{"compound": "α-aluminum oxide", "system": "aluminum-site lanthanum, charge 0, atom: Al with 6 O at 1.89 to 1.94 Å, 3.1 Å from the defect", "method": "HSE06 ΔSCF on r2SCAN geometries", "remark": "such values missed their lab check, which had only other elements", "Al 2p binding energy shift with respect to the pristine bulk [eV]": -0.25}
{"compound": "reactant adduct of the vapor-phase abstraction step Al(C2H5)3 + CH3 → Al(C2H4)(C2H5)2 + CH4", "system": "2S+1 = 2", "method": "PW6B95-D3(BJ)//ωB97X-D3(BJ)", "remark": "not checked against measurements", "H_rel (298 K, separated reactants as zero) [kJ mol⁻¹]": -71.2}
{"compound": "a-SiO2 with an OH site density of 4.1 sites/nm²", "system": "tetrakis(dimethylamido)titanium adsorbed on a full inhibitor layer of bis(dimethylamino)dimethylsilane (bound by SiMe2(NMe2)2 + H* → SiC4H12N* + C2H7N; 2.1 per nm²), less one molecule per cell,, surface cell area 1.45 nm², p = 10 Pa", "method": "transition-state theory on rev-vdW-DF2//r2SCAN+rVV10", "remark": "not checked against measurements; one patch of a glass that a learned potential made; the reference layer relaxed to a lower form; the slab has a lower form; with estimated vibrations", "lg θ_eq for molecular adsorption at 250 °C, with no reactions considered": -9.5}
{"compound": "hydroxylated wurtzite ZnO(0001), with 5.6 bridging OH per nm²", "system": "reaction O-H* + O-GaMe2* → (O)2GaMe* + CH4 (later ligand exchange; following O-H* + GaMe3 → O-GaMe2* + CH4; the grafted Ga is bonded to one O and one OH of the surface), 1.08 nm² cell", "method": "ωB97M-V//r2SCAN+rVV10", "remark": "not checked against measurements; may be largely strain; the polar slab has an unscreened field", "overall reaction energy, products separated [eV]": 0.45, "reaction energy to the adsorbed products, before desorption [eV]": 0.12, "desorption energy of the gas-phase product [eV]": 0.33}